First-principles data

DFT-r2SCAN predicts that monoclinic BiLaLiLuO6 (011) (P21) has a γ_surf of 0.91 J m-2. DFT-r2SCAN predicts that rhombohedral C2NbTi (R-3m) has a bulk modulus K of 287 GPa. DFT-r2SCAN predicts that the (010) surface of Cs2W2O7 (P21/c) has an IP of 4.88 eV. DFT-r2SCAN predicts that GaCrSiO5 (Pnma) has a shear modulus of 74 GPa and a modulus of elasticity in tension of 192 GPa. r2SCAN+rVV10 predicts that orthorhombic Cs2HgCl4 (cesium tetrachloromercurate) (Pnma) has a density ρ of 4.19 g/cc, an energy above the convex hull of competing phases of 17 meV/atom and a cohesive energy (E_coh) of 2.81 eV atom⁻¹. DFT-r2SCAN gives orthorhombic Ge3PtRh2 (Pnma) a ΔHf of -0.57 eV atom⁻¹. DFT-r2SCAN predicts that an interstitial helium atom (He_i) in hexagonal AuC2TaTi2 (P63/mmc) has a He binding energy (one added atom) of -2.82 eV, a relaxation volume of one He interstitial of 6.8 Å3 and a M_tot(host cell + one He atom) − M_tot(host cell) of 0.00 μB. DFT-r2SCAN gives orthorhombic BBe2LiO4 (120) (Pnma) a γ_surf of 1.13 J m-2. r2SCAN+rVV10 gives rock-salt niobium(IV) carbide a net magnetic moment μ of 0.00 μ_B/atom. G0W0 from r2SCAN (with r2SCAN's spin-orbit coupling added) predicts that monoclinic N2OZr2 (C2/m) has a computed lowest direct energy gap at the G0W0 level including spin–orbit interaction of 3.18 eV and a computed G0W0+SOC direct–fundamental gap difference of 0.28 eV. DFT-r2SCAN predicts that kesterite silver zinc tin sulfide (100) has a γ_surf of 0.54 J m-2. DFT-HSE06 gives triclinic AlGaNdO6Tb (P-1) (remark: 4f moments left out) a net magnetic moment μ of 0.00 μ_B/atom.